Calculated properties

trigonal Zn$_{3}$STe$_{2}$ [P$\bar{3}$m1] was studied in vdW-DF-cx, where its V/N equals 20.7 Å^3/atom.